Calculated properties

Hf3WN6 [P21/c, #14] (no spin) was studied in DFT (r2SCAN), where its V/N equals 10.6 Å³/atom.